First-principles data

Q: What does DFT-r2SCAN give for H<sub>i</sub> in NbO-type WN?
A: The binding energy E<sub>b</sub> of one inserted H atom is -0.10 eV, the effective volume of one added hydrogen atom is 1.0 Å3 and the change in total magnetic moment of the cell on adding one H atom is 0.00 μB.

Q: What does DFT-r2SCAN give for interstitial H in W5N8 [P63/mmc]?
A: The binding energy E<sub>b</sub> of one inserted H atom is 2.12 eV, the effective volume of one added hydrogen atom is 1.3 Å3 and the change in total magnetic moment of the cell on adding one H atom is 0.00 μB.

Task: estimate the r²SCAN+rVV10 result for interstitial H in InMo3Te3 [P63/m] (remark: sensitive to the k-mesh, may include the filling of a band).
Answer: binding energy E<sub>b</sub> of one inserted H atom -0.45 eV

Task: estimate the r²SCAN+rVV10 result for H<sub>i</sub> in KYTe<sub>2</sub> (potassium yttrium telluride) [R-3m, #166].
Answer: binding energy E<sub>b</sub> of one inserted H atom -1.66 eV, effective volume of one added hydrogen atom 1.3 Å3 and change in total magnetic moment of the cell on adding one H atom 1 μB

Task: estimate the DFT-r2SCAN result for H<sub>i</sub> in intermetallic LaPrNi<sub>8</sub>Ru<sub>2</sub> [C222, #21] (remark: 4f moments left out).
Answer: binding energy E<sub>b</sub> of one inserted H atom 0.14 eV, effective volume of one added hydrogen atom 2.8 Å3 and change in total magnetic moment of the cell on adding one H atom -0.62 μB

Task: estimate the DFT-r2SCAN result for interstitial H in η-AuSn4 [Ccce].
Answer: binding energy E<sub>b</sub> of one inserted H atom -0.60 eV, effective volume of one added hydrogen atom 8.6 Å3 and change in total magnetic moment of the cell on adding one H atom 0.00 μB

Q: What does DFT-r2SCAN give for interstitial H in Ta2NbC3 [Immm]?
A: The binding energy E<sub>b</sub> of one inserted H atom is -1.96 eV, the effective volume of one added hydrogen atom is 3.4 Å3 and the change in total magnetic moment of the cell on adding one H atom is 0.00 μB.

Task: estimate the DFT-r2SCAN result for H<sub>i</sub> in Os<sub>2</sub>Al<sub>2</sub>Si (osmium aluminum silicide) [I4/mmm, #139].
Answer: binding energy E<sub>b</sub> of one inserted H atom -1.67 eV, effective volume of one added hydrogen atom 5.8 Å3 and change in total magnetic moment of the cell on adding one H atom 0.00 μB